DFT results

compound  space group  system  functional  remark  result
TaRuCoGa  F-43m  -1% (111) biaxial strain  r2SCAN meta-GGA  -  magnetic moment per atom 0.25 μB per atom
SrRuTeO6  P312  -  MACE-MPA-0+D3(BJ) (machine-learned potential)  -  bulk modulus B 87 GPa
Ba2NiPtRu2Ge4  P-4m2  +2.25% biaxial strain in the (001) plane, other dimensions held  TM  -  calculated VBM–CBM gap 0.00 eV
BaZn3Si  P4/nmm  -  SevenNet-0 (machine-learned potential)  doubtful: it relaxed to a cell whose proportions differ from the given one's by over 8%; without LO-TO splitting  highest Γ-point phonon frequency 203 cm^-1
LiZn2GaS4  I-42m  -  r2SCAN meta-GGA  -  hole eff. mass (directional harmonic avg.) 0.603 m_0
Ba2TcSe4  I4/mmm  -  LAK  -  DOS within ~0.2 eV of EF 0.543 states/eV per atom
Cd4ZnGaN2  P-6m2  same cell size and shape as Co4ZnGaN2  DFT (PBEsol)  -  elastic stiffness coefficient c33 854.4 GPa; elastic stiffness coefficient c44 218.0 GPa; νH 0.441
KO  Cmce  uniaxial [100] strain of -1.5%  r2SCAN meta-GGA  doubtful  hole eff. mass (directional harmonic avg.) 5.157 m_0
Zr3IrNi3Si5  R3m  -  DFT (PBEsol)  -  cell volume per atom 16.0 Å³/atom
TaW2Al6  C222  -  r²SCAN+rVV10  -  DOS within ~0.2 eV of EF 0.666 states/eV per atom
TaWNb2S8  P3m1  -  r²SCAN+D3(BJ)  -  elastic stiffness coefficient c33 56.32 GPa; elastic stiffness coefficient c44 9.41 GPa; νH 0.273
CdZn7O8  P3m1  -1% (11-20) biaxial strain  r2SCAN meta-GGA  -  cell volume per atom 12.3 Å³/atom